Simulation summary

DFT (r2SCAN) predicts that an O atom (bonded to 2 In and 2 Zn at 1.95 to 2.26 Å) in amorphous InGaZnO4 of low density (5.24 g/cm³) (defect-free, quenched sample 8) (remark: such values missed their lab check; a learned potential made the glass) has a ¹⁷O quadrupole coupling C_Q (eQV_zz/h) of -1.53 MHz and an EFG asymmetry parameter η of 0.50.